According to r2SCAN with HSE06 band edges, H in an interstitial position (H$_{i}$) in rock-salt NY (Fm$\bar{3}$m, No. 225) (in the growth that favours it most) has a formation energy for E$_F$ in the middle of the band gap of 0.57 eV.
According to r2SCAN+rVV10 with HSE06 band edges, the Te vacancy (V$_{Te}$) in AgCaSbTe$_3$ (P2$_1$/m, No. 11) (site 2e at 0.74 0.25 0.99, in the growth that favours it most) (remark: further charges may be stable) has a formation energy for E$_F$ in the middle of the band gap of 1.62 eV.